Q: What does HSE give for HfW3 (space group P4/mmm) (on the lattice of HfNb3)?
A: The density of states within about 0.2 eV of the Fermi level is 0.877 states/eV per atom and the mean Fermi velocity is 5.232 10⁵ m/s.

Task: estimate the DFT-LDA result for MgO8S2Sr (space group P-3m1).
Answer: volume 12.6 Å³ per atom